Calculated properties

monoclinic Li2BeTiO4 (Pc)
functional: r²SCAN
remark: the crystal is unstable
upper limit of the electrochemical stability window vs. Li: 3.41 V
cathodic limit vs. Li: 1.40 V
width of the electrochemical stability window vs. Li: 2.00 V

monoclinic LiVO3 (C2/c)
functional: r2SCAN+U
upper limit of the electrochemical stability window vs. Li: 3.99 V
cathodic limit vs. Li: 3.51 V
Li capacity of the first oxidation step: 169 mAh/g
specific capacity for the first step of reduction by lithium: 84 mAh/g

triclinic Li2CuW2O8 (P-1)
functional: r²SCAN
upper limit of the electrochemical stability window vs. Li: 3.89 V
cathodic limit vs. Li: 3.03 V
Li capacity of the first oxidation step: 94 mAh/g
specific capacity for the first step of reduction by lithium: 94 mAh/g